Computed values

Within GGA-PBEsol, an I dopant on a S site (site 2 of 2) in Sc₆Ge₂PS₃ (P-1) (1 of 9 replaced) is found to have a substitutional energy of 2.61 eV.